transition-state theory on r2SCAN+rVV10 (no better than guessing on published processes) run on uncovered TiN(100) compared with amorphous SiO2 having an OH density of 4.1 nm⁻², initial uptake of bis(cyclopentadienyl)dihydridomolybdenum after the inhibitor (dimethylamino)trimethylsilane (100 Pa; a full layer wherever it stays), precursor partial pressure 10 Pa (remark: this method missed its lab check on sticking probabilities; first steps on ideal surfaces, not a film's selectivity; one patch of a glass that a learned potential made; the slab has a lower form; this approach missed its lab check on selectivity; uptake on SiO2 is rough; uptake on TiN(100) may be too high) finished: log10 of the uptake rate on TiN(100) over that on SiO2 (150 °C) = 41.0, log10 of the uptake rate on TiN(100) over that on SiO2 (250 °C) = 34.0